First-principles data

[DFT (r2SCAN)] Be-doped wurtzite AlN with 18.8% cation substitution and compensating N vacancies on 6.25% of N sites, σ = 0, single SQS configuration, Al39Be9N45 (remark: not checked against measurements): cell parameter a = 3.090 Å, c = 4.914 Å
[DFT (r2SCAN)] metallic lead (Fm-3m), slip by 1/2[1-10] on the (110) plane (remark: not checked against measurements): unstable stacking energy, atoms relaxed only perpendicular to the fault plane = 126 mJ/m², fraction of the full slip at which the generalized stacking fault energy peaks, relaxed only along the normal = 0.5, ideal shear strength (atoms relaxed only normal to the slip plane) = 1.15 GPa
[r²SCAN+rVV10] Mo(110) whose terrace holds 0.9 Cl atoms per nm², etch step *Mo + *Cl → MoCl(g) (the Mo is an adatom, and takes Cl from the terrace), 1.12 nm² supercell: net Bader charge on the reacting Cl atom at the saddle point = -0.66 e
[DFT (r2SCAN)] interstitial C at the coincidence interface of Al-terminated θ-CuAl2(001) with TiN(001), one solute atom per 0.72 nm², matched at 1:4 surface cells, rotated by 0°, TiN strained by 0.3% and 0.3% (remark: this method missed its lab check; an idealized interface, with no sites tried inside the TiN): Δ(2γ_int) per solute atom in the Rice-Wang model, solute on the CuAl2 fracture surface (negative = embrittling) = -0.16 eV, ΔW_sep/A, solute on the CuAl2 fracture surface = -0.04 J m-2
[r²SCAN+rVV10//rev-vdW-DF2] SiCl2N(CH3)2 adsorbed on Si-terminated PtSi(011) (axes b < a < c) (remark: the same calculation in rev-vdW-DF2 missed its lab check): formation energy w.r.t. CH4(g), NH3(g), SiH4(g), HCl(g) and H2(g) = -2.07 eV
[r²SCAN on HSE06 geometries] diamond cubic Si (Fd-3m), B on Si's site next to interstitial Mn, charge 0, spin 2, about Cs symmetry, nucleus: Si with 4 Si at 2.35 to 2.36 Å, 4.8 Å from the atom with the most spin, mean of 2 alike (remark: the isotropic part lacks core polarization): A_iso(²⁹Si) = -4.96 MHz, ²⁹Si anisotropic HFCC A_aniso (A∥ = A_iso + 2A_aniso) = -0.91 MHz
[transition-state theory on rev-vdW-DF2//r²SCAN+rVV10] clean Ru(0001), reaction HfCl4 → HfCl3* + Cl* at a full inhibitor layer of methanesulfonic acid (bound by MeSO3H → CH3SO3* + ½ H2; 5.7 per nm²), less one molecule per cell,, in-plane cell area 1.57 nm², pressure of the gas 10 Pa (remark: not checked against measurements; a lower path may exist; a product has no bond to the surface, and might desorb; from a constrained structure, not a true saddle; includes a rearrangement of the surface; the inhibitors move aside, over an unknown barrier; the product can fall back, so it assumes a further step that takes 1 s; the top may be a constrained point on the way into the layer; with estimated vibrations): common logarithm of the net per-site reaction rate in s⁻¹ at 150 °C, competition from other reactions ignored = -2.0, common logarithm of the net per-site reaction rate in s⁻¹ at 250 °C, competition from other reactions ignored = -1.9, common logarithm of the net per-site reaction rate in s⁻¹ at 350 °C, competition from other reactions ignored = -3.7
[r²SCAN + harmonic transition-state theory] nickel monosilicide (Pnma), interstitial He (He_i) diffusion, on the way He takes a site of Si and pushes that atom out, in the fastest direction, along [010], under 1 bar of He, as if the solution stayed dilute and no compound formed (remark: not checked against measurements): log10 permeability in atoms/(m·s) at 100 °C = -49.6, log10 permeability in atoms/(m·s) at 400 °C = -20.2, log10 permeability in atoms/(m·s) at 800 °C = -6.6